Al3GaP4 (space group P-43m), Sc-on-Al substitution, ordered alloy by HSE06 hybrid DFT => only stable charge state q 0.00 e
hydrogenated amorphous silicon carbide (a-SiC:H, 42 at.% H, Si40C44H60 cell), reaction Si-C + HBr → Si-Br + H-C of one molecule with one Si-C bond, at one 1.88 Å bond picked as typical, with the attacked Si bonded to 3 C and 1 Si, and the leaving C to 2 H and 2 Si at angles of 101°, 113° and 116° to the bond by r2SCAN on r2SCAN+rVV10 geometries (remark: not checked against measurements; the glass is a bond-switching model) => encounter complex energy relative to the infinitely separated molecule and glass 2.02 eV
CHCH2CO adsorbed on Ir(100) by optB88-vdW//rev-vdW-DF2 (remark: the same calculation in rev-vdW-DF2 missed its lab check) => reaction energy to form it from the gases CH4, H2O and H2 2.46 eV
CF4 adsorbed on amorphous HfO2 with 6.7 F per nm², molecular adsorption, coverage 0.84 nm⁻² by RPBE-D3//r2SCAN+rVV10 (remark: not checked against measurements; one small patch, and a learned potential made the glass; the surface is metastable, as it has a lower form) => adsorption energy (negative if bound) -0.19 eV